HSEsol predicts that LaZnGe [P-6m2] has a calculated E_gap of 0.00 eV.
HISS predicts that VRuCo₂ [P4/mmm] has a calculated E_gap of 0.00 eV.